Computed values

crystal, symmetry, case, theory, theoretical energy band gap [eV]
tetragonal Ga2PdRu(110) slab, P4/mmm, 4.3 Å film, DFT-HSE06, 0.00